First-principles data

Formula, Case, Theory, Remark, Result
Si(001)-2x1:H containing one P atom in the subsurface position right below the reaction site, "reaction PH3(g) + H* → PH2* + H2(g) (exchange with a surface group; the two bonds swap partners) at a surface Si atom, slab model with a 2.36 nm² lateral cell", rev-vdW-DF2//r²SCAN+rVV10, not checked against measurements, "reactant adsorption energy (negative if bound) -0.22 eV; E_rxn (separated products vs. separated reactants) -0.32 eV; reaction energy to the adsorbed product state, referenced to the separated reactants, before desorption -0.36 eV; product desorption energy 0.04 eV"
"amorphous mixed oxide of indium, gallium and zinc in the atomic proportions 4:1:1", "O atom (bonded to 4 In; 3.34 Å from the defect) at an O vacancy (charge +2; the missing O was bonded to 3 In and 1 Zn; nearest metals Zn at 2.1 Å, In at 2.4 Å, In at 2.7 Å, In at 2.8 Å and Ga at 3.2 Å)", r2SCAN, "such values missed their lab check; a learned potential made the glass; includes a lasting rearrangement of the glass; the sign means little, as η is near 1", ¹⁷O NMR quadrupolar coupling parameter C_Q 2.58 MHz; electric-field-gradient (EFG) asymmetry η 0.94
SiI3OCH(CH3)2 adsorbed on Si-terminated C49-TiSi2(021) (axes a < c < b), -, rev-vdW-DF2, -, nearest-neighbour I_ads–Si_surf distance 2.96 Å; nearest-neighbour I_ads–Ti_surf distance 2.98 Å; r(C–C) within the adsorbate 1.52 Å; intra-adsorbate C–O bond length 1.47 Å; intra-adsorbate O–Si bond length 1.63 Å; length of the longest Si-I bond within the adsorbed species 2.62 Å
baddeleyite (zirconia), "nitrogen at the oxygen position next to a vacancy on the oxygen sublattice, charge 0, spin 1/2, on the O site with 4 Zr at a mean 2.21 Å and the O site with 3 Zr at a mean 2.09 Å, about C1 symmetry, nucleus: Zr with 5 O at 2.06 to 2.29 Å and 1 N at 2.09 Å, 3.48 Å from the atom with the most spin", DD-PBE0 on HSE06 geometries, "hardly checked against measurements for such a metal; much of the isotropic part may be the PAW potential's error; the isotropic part is numerically unsure by about 3 MHz; the orbital term is left out, and may be large; the isotropic part lacks core polarization", ⁹¹Zr Fermi contact term A_iso -10.3 MHz
gaseous ZrCl(NH2)2⁻, "singlet, anion of: diamidochlorozirconium", B2GP-PLYP-D3(BJ)//ωB97X-D3(BJ), -, electronic energy of the triplet state with respect to the singlet state 0.51 eV
oxidation of the Si–Ge bond in the SiGe cluster model Si(GeH₃)₂F-GeH₃ by HO₂⁻ in water, "reactants plus 3 explicit H2O, etchant conc. 1 M, multistep oxidative route", ωB97M-V/SMD//B3LYP-D4, "this method missed its lab check; rough, as its top isn't a saddle; ωB97M-V's barriers for Ge and SiGe are far above those from measured etch rates", electronic part (gas phase) of the Gibbs activation barrier at 25 °C 110.6 kJ/mol; implicit-solvent correction to the activation free energy at 25 °C -57.3 kJ/mol; ZPE correction to the activation free energy at 25 °C -8.7 kJ/mol; thermal enthalpy correction to ΔG‡ (excluding ZPE) at 25 °C 1.1 kJ/mol; −TΔ‡S (25 °C) -2.3 kJ/mol
Si-terminated fluorite NiSi2(111) with one adsorbed Si atom per cell, "termination with the outermost layer 0.78 Å above the (Ni) layer beneath it, 151 Å² surface supercell", r²SCAN + Boltzmann transport, this method missed its lab check on pure metals, "surface diffuseness 1 − p (0 = fully specular) 0.662; resistivity increase due to surface scattering times film thickness, per surface, for thick films 20.08 μΩ cm nm; diffuse scattering cross section per defect 25.2 Å²; increase in ρt over the clean surface, normalized to 1 defect per nm² 7.63 μΩ cm nm"
"(La_Hf, V_O) defect pair at the 180° domain wall parallel to (010) in the polar orthorhombic Pca2₁ phase of HfO₂", "Pbca-like wall with tetragonal mode reversed and polar layers in registry, q = +1, defect pair at (0, 0, 0) and (-0.25, -0.25, -0.25) in the nonpolar parent cell, 3-fold coordinated O site, one pair per 53 Å² of wall", HSE06 on r²SCAN+rVV10 geometries, "not checked against measurements; the defect changes its form as the wall passes; a layer can be half reversed, so the wall's places are only nominal; uncorrected for its images' field, which can attract the wall", "defect binding energy at the domain wall, where positive values favour binding -0.021 eV"